DFT results

crystal  space group  system  theory  remark  result
Rb2CuCl2Br2  Cmce  (110) surface, 9.8 Å film  HSE06  doubtful  net magnetic moment μ 0.1 Bohr magnetons per atom
rhombohedral RhMgF6  R-3  -  HSEsol  -  computed occupied-unoccupied gap 2.055 eV; maximum local spin moment 0.783 μB
cubic ordered GeTe0.75Se0.25  Pm-3m  -  r2SCAN+rVV10  -  B0 56 GPa
rhombohedral AuRh3La2  R-3m  -  HSE12s  -  average DOS within approximately ±0.4 eV of the Fermi level 0.541 states/eV per atom
NaReO4  I41/a  (101) surface, 9.8 Å film  SCAN  -  IP 7.5 eV
tetragonal Al4Nb2La  I4/mmm  (1 0 0) surface, 14.0 Å film  HSE06  -  vacuum work function 4.3 eV
Pb5SnS2Te4  Pm  neutral Pb-on-Te antisite (site 3 of 4), 24-atom cell  r2SCAN+rVV10  doubtful: the moment doesn't fit the electron count, so bands are partly filled on this k-mesh  net spin magnetization integrated over the cell 1.852 μB; maximum local spin moment 0.482 μB
Ba2CN2BrCl  P1  -  evGW0+BSE  -  binding energy of the lowest zero-momentum exciton 1.000 eV; n(589 nm) with excitonic effects 1.878
tetragonal GaMn2Ge  I4mm  -  SCAN+rVV10  -  net magnetic moment μ 1.7 Bohr magnetons per atom
CdHg2S3  Cmc21  (100) surface, 18.6 Å film  MS1  doubtful: it includes the strain energy of another functional's geometry  E_surf 0.1 J m-2
tetragonal Al2CuPt2FeTi2  P-4m2  neutral Ti_Al defect, 32-atom cell  r2SCAN  -  average outward displacement of the defect's nearest neighbors -0.019 angstrom; maximum atomic displacement in the host lattice 0.106 angstrom
cubic Ru7Zr4Si6  Im-3m  neutral V_Ru defect (12-fold site), 34-atom cell, from the pure elements  PET-MAD-S 1.6 (machine-learned potential)  -  formation enthalpy 2.0 eV
tetragonal IrV  -  Ga_Ir defect, 25% Ga  r2SCAN  -  lattice parameter along the a axis 2.690 angstrom; c-axis length 3.769 angstrom; ⟨dNN⟩ (dopant site, 12-fold coordination) 2.682 angstrom; ΔV_atom/V_atom -0.070 %
Tl2SiSe3  P-1  neutral Se vacancy (site 1 of 3), 36-atom cell  r2SCAN  -  maximum atomic displacement in the host lattice 0.521 angstrom
orthorhombic NiLa3  Pnma  -  OFR2  -  average DOS within approximately ±0.4 eV of the Fermi level 1.248 states/eV per atom
Sc2GaAl2N5  R3m  neutral Sc vacancy (site 2 of 2), 40-atom cell  optB88-vdW  -  maximum local spin moment 0.126 μB
orthorhombic Ga4CoBa  Pmma  Au_Co defect, 1 in 4  HSE06  -  energy of substitution -0.6 eV
tetragonal AlMoNbTi  P4mm  -  PET-OMat-S (machine-learned potential)  -  lowest q = 0 optical phonon frequency ν_opt (minus sign if imaginary) 152.3 1/cm
orthorhombic FeK2C4O4  Fddd  Rh_Fe defect, 1 in 4  r2SCAN  -  lattice parameter along the a axis 5.567 angstrom; b-axis length 11.40 angstrom; c-axis length 23.39 angstrom; ⟨dNN⟩ (dopant site, 4-fold coordination) 1.926 angstrom; ΔV_atom/V_atom 1.488 %
monoclinic Bi2O2Se  C2/c  (1 0 0) surface, 12.4 Å film  HISS+SOC  -  computed E_gap 2.2 eV
trigonal CrMgRbCsH6  P3m1  -  PBEsol  -  polycrystalline transverse sound velocity 1.944 km s⁻¹; Debye temperature ΘD from the average sound velocity 253.3 K
tetragonal Mg3Ge2  P43212  (1 0 0) surface, 5.3 Å film  LDA  doubtful  average DOS within approximately ±0.2 eV of the Fermi level 0.312 states/eV per atom
WNb2  -  (001)-oriented slab, about 10 Å thick, with Ta for the outermost Nb  HSE06  -  average DOS within approximately ±0.2 eV of the Fermi level 0.536 states/eV per atom
YSc4InN6  P-3m1  neutral H interstitial, 36-atom cell  r2SCAN  -  maximum atomic displacement in the host lattice 0.136 angstrom
trigonal PtSn3S6Se2  P3m1  P_Se defect (next to 3 Pt), 1 in 6  r2SCAN+D3(BJ)  -  energy of substitution 0.8 eV
rhombohedral Te2Se  R3m  ultrathin sheet, 2 layers  LDA  doubtful  IP 5.8 eV
monoclinic CaSb2F12  C2  neutral V_F defect (site 1 of 6), 45-atom cell, from the pure elements  rVV10  -  formation enthalpy 4.3 eV
orthorhombic MnMo4B2Si  Fmmm  Re_Mo defect, 1 in 16  HSE06  not the ground state  average DOS within approximately ±0.4 eV of the Fermi level 0.386 states/eV per atom; spin polarization near EF 20.82 %; net spin magnetization integrated over the cell 12.82 μB; maximum local spin moment 3.364 μB
rhombohedral PbFeO3  R-3  ultrathin sheet, 1 layer  TASK  -  vacuum work function 4.0 eV
DyAl  Pm-3m  (110) surface, 5.0 Å film  PBEsol  -  vacuum work function 3.0 eV
tetragonal CrB  I41/amd  (1 0 0) surface, 4.3 Å film  r2SCAN  doubtful  net magnetic moment μ 0.5 Bohr magnetons per atom
monoclinic RuPSe  P21/c  (0 1 0) surface, 11.8 Å film  sX-LDA  doubtful: the gap is so narrow that the bands may be crossed or inverted  computed min. direct gap 0.671 eV